Computed values

DFT (r2SCAN) predicts that a freestanding 0.63 nm thick membrane with (100) surface orientation, made of Mo [Im$\bar{3}$m] (4 layers of atoms, upper face decorated with ordered hydrogen adatoms at an areal density of 10.1 nm⁻²) has an optimized spacing between layers 1 and 2, counted from the top surface of 1.432 angstrom, an optimized spacing between layers 2 and 3, counted from the top surface of 1.667 angstrom and an optimized spacing between layers 3 and 4, counted from the top surface of 1.361 angstrom.
rev-vdW-DF2 gives CH$_3$CH$_2$CH$_2$C_ads → CH$_3$CH$_2$CHC_ads + H_ads on silicon-terminated NbSi$_2$(10$\bar{1}$2) (remark: this method missed its lab check) a barrier height from the adsorbed reactant to the transition state of 0.79 eV.
PBE0-D3(BJ) predicts that the gas-phase reaction SnMe3(nPr) → SnMe3 + nPr has a reactant Sn-C distance to the leaving group of 2.164 angstrom, a cumulative Wiberg-Mayer bond order of the leaving ligand to the remaining fragment of 0.86, a reciprocal of the compliance constant of the bond that breaks of 200 N/m, a net Bader charge on the leaving group in the reactant of -0.38 e and a D$_e$ to unrelaxed fragments of 313 kJ/mol.
HSE06 on r2SCAN geometries gives an In atom (bonded to 4 O; to 5 O without the defect; 3.00 Å from the defect) at an O vacancy (charge +2; the missing O was bonded to 1 In, 1 Ga and 1 Zn; nearest metals Zn at 2.3 Å, Ga at 2.7 Å, In at 3.0 Å, In at 3.1 Å and Ga at 3.4 Å) in amorphous In-Ga-Zn-O (In:Ga:Zn = 2:1:2) (remark: such values missed their lab check, which had only other elements; a learned potential made the glass) a QCC C_Q for In-115 of -336 MHz.
r2SCAN + T-matrix and Boltzmann transport predicts that Nb on In's site in bixbyite In2O3 [Ia-3] (C2-symmetric In site, charge +2, no free-carrier scattering) (remark: this method missed its lab check on dopants that give free carriers; the defect's scattering is probably a little low) has a defect concentration at which κ$_{latt}$(300 K) is 10% below its defect-free value of 1.3e+20 per cm³.
LAK gives alpha-ThSi2-type SrSi$_2$ (r2SCAN-optimized geometry) a resistivity–mean free path product for transport along a, constant-λ approximation of 21.0 ×10⁻¹⁶ Ω m², a (ρ₀λ)_c, constant mean free path of 38.9 ×10⁻¹⁶ Ω m² and a ρ$_{0λ}$ from the directionally averaged conductivity in the constant-mean-free-path approximation of 24.8 ×10⁻¹⁶ Ω m².
RPBE + transition-state theory with r2SCAN vibrations predicts that HfSi [Pnma] (0.2 at.% excess Hf) (remark: the same calculation in r2SCAN missed its lab check on diffusion in compounds; a lower path may exist) has a -d ln D/d(1/k$_{BT}$) at 300 °C, D being the net-transport (not tracer) diffusivity of Hf along a of 2.98 eV, a log10 of the mass-transport (non-tracer) diffusion coefficient of Hf along the a axis in cm²/s at 100 °C of -46.6, a log10 of the mass-transport (non-tracer) diffusion coefficient of Hf along the a axis in cm²/s at 300 °C of -32.1 and a log10 of the mass-transport (non-tracer) diffusion coefficient of Hf along the a axis in cm²/s at 400 °C of -28.2.
scalar-relativistic PBE0 predicts that a pair of neutral Ne and Ca atoms in vacuum (head-on approach along the lowest potential curve found, at the stated c.m. energy) (remark: not checked against measurements) has a distance of closest approach r$_0$ at E = 1000 eV of 0.3901 angstrom and a distance of closest approach r$_0$ at E = 3000 eV of 0.2375 angstrom.